Simulation summary

compound, symmetry, case, method, result, measured
Gd2W2O9, P2_1/c, -, r2SCAN+U, lowest zone-center optical phonon frequency 47 cm-1, -
Ba2YInSe5, Cmc21, -, r2SCAN+rVV10, net spin moment 0.00 μB per atom, -
Na3MgHP2O8, P-1, -, the Bethe-Salpeter equation for an X-ray absorption spectrum (on r2SCAN's bands), P K-edge XANES first-peak cross section (BSE) 1.11 Mb, -
LiGaO2, Pna21, -, ensemble Monte Carlo (on r2SCAN's valleys corrected by HSE06), (v_peak − v_d(2E_peak))/v_peak for electrons 26 %; maximum electron drift velocity 2.19 10⁷ cm/s; field strength at which the electron drift velocity rises to 90% of its maximum 550 kV/cm; μ_e along the field (Monte Carlo) 210 cm²/(V s); field E_peak of maximum electron drift velocity 750 kV/cm; average energy per electron in an electric field of 300 kV/cm 0.084 eV, -
GeAs2Te4, R-3m, -, r2SCAN+rVV10, calculated VBM–CBM gap 0.25 eV, -
Cu2MgSiSe2S2, Pmn2_1, "temperature: 600, bands: hse06, carriers: electrons, doping: 19", perturbation theory (r2SCAN), ε_∞ (AMSET input) 6.5, -
MgP4, P2_1/c, -, r2SCAN+rVV10, "κ_lat along the a axis at 300 K from the phonon Boltzmann equation in r2SCAN 7.45 W/m-K; BTE-calculated b-direction phonon thermal conductivity κ_ph at 300 K in r2SCAN 8.65 W/m-K; κ_L along c at 300 K (r2SCAN-BTE) 9.73 W/m-K; κ-weighted median phonon MFP (r2SCAN, BTE, 300 K) 48.5 nm; isotope-pure κ_ph at T = 300 K, averaged over directions (BTE, r2SCAN) 8.56 W/m-K; proportion of heat-carrying phonon scattering due to four-phonon interactions in an r2SCAN BTE calculation at 300 K 9.0 %", -
pyrophanite (MnTiO3), R-3, -, r2SCAN+U, calculated absorption onset offset E_onset − E_g 0.06 eV; optical anisotropy Δn (589 nm) 0.139; optical constant n at 589 nm 2.60, "size of the birefringence = 0.27 (pyrophanite, at 589 nm), refractive index = 2.21 (pyrophanite, single crystal, at 589 nm, along c, natural mineral)"